Simulation summary

An In atom (bonded to 6 O; 3.97 Å from the defect) at an O vacancy (charge 0; the missing O was bonded to 1 In and 3 Zn; nearest metals In at 1.5 Å, Zn at 1.9 Å, Zn at 2.2 Å, Zn at 2.9 Å and Zn at 3.3 Å) in amorphous In-Zn mixed oxide with a molar In-to-Zn ratio of 1:1 was studied in r2SCAN (remark: not checked against measurements; a learned potential made the glass; with the core hole its sign may differ), where its initial-state contribution to the In 1s binding energy shift from the average over In atoms in the defect-free film equals -0.39 eV and its In 1s BE shift (initial state only, same atom, defective minus pristine) equals -0.01 eV.
An oxygen vacancy next to indium on the zinc site in wurtzite ZnO (in its lowest form at each charge) was studied in r2SCAN (remark: the pair may not be bound; not checked against measurements), where its Ω<sub>rel</sub> for q = +3 with E<sub>F</sub> at the valence-band maximum equals 26.4 Å³, its defect relaxation volume in charge state +3 at E<sub>F</sub> = E<sub>CBM</sub> equals 31.3 Å³, its dE_f/dε_∥ ((001) biaxial strain, tension positive, charge state +3, E<sub>F</sub> = E<sub>VBM</sub>) equals -345 meV/% and its slope of defect formation energy vs. tensile strain, uniaxial stress along [100], charge +3, Fermi level at the valence band edge equals -91 meV/%.